r²SCAN+U shifted to the HSE06 gap predicts that CeNaCl₄ in No. 2 has a photon energy at which the direct absorption coefficient reaches 1 μm⁻¹ of 5.98 eV, a calculated offset of the absorption onset above the band gap of 1.39 eV, a photon energy at which the direct absorption coefficient reaches 10 μm⁻¹ of 6.58 eV, an optical absorption coefficient for vertical transitions at a wavelength of 589 nm of 0.00 per μm and a theoretical maximum power conversion efficiency of a 0.5 μm thick solar cell from direct absorption of 0.0 %.